DFT results

[r2SCAN meta-GGA] SrRhPtSn2 in P4/nmm, (100) surface: work function φ = 3.9 eV
[r2SCAN meta-GGA] Ta2VO6 in P42/mnm, (110) surface: work function φ = 4.2 eV
[r2SCAN meta-GGA] Ca₂Rh₄PtB₄ (133) in Fmmm: work function φ = 4.0 eV
[r2SCAN meta-GGA] Ta2NbRu3 in Pmma, (211) surface: work function φ = 4.3 eV